First-principles data

| Formula | Space group | System | Functional | Result |
|---|---|---|---|---|
| PdCuSn8 | C222 | uniaxially strained by +2.4% along [100], zero transverse strain | PBE | mean density of states in a window of roughly ±0.2 eV centred on EF 0.428 states/eV per atom; σ (uniaxial, tension positive) 1.588 GPa |
| SiGe | P3m1 | - | PBE | elastic tensor component C33 169.7 GPa; elastic tensor component C44 46.55 GPa |